Calculated properties

r2SCAN meta-GGA gives Ga₂CuRh in Cmme a V_zz(Rh) of -1.23 ×10²¹ V/m², an EFG asymmetry parameter η at the Rh site of 0.55, a V_zz(Cu) of 2.42 ×10²¹ V/m², an EFG asymmetry parameter η at the Cu site of 0.94, a Cu quadrupolar coupling constant C_Q (absolute value) of 12.9 MHz and a highest pure quadrupole resonance frequency of copper of 7.31 MHz.
r2SCAN meta-GGA gives ZrSc₂YN₄ in R3m an avg. Bader charge (Y) of 1.85 e, an avg. Bader charge (Sc) of 1.86 e, an avg. Bader charge (Zr) of 2.13 e and an avg. Bader charge (N) of -1.93 e.